MoN [P6₃/mmc, No. 194], neutral V_{Mo} defect (site 2 of 2), 32-atom cell, Mo-rich
functional: PET-OMat-S (machine-learned potential)
E_form: 0.0 eV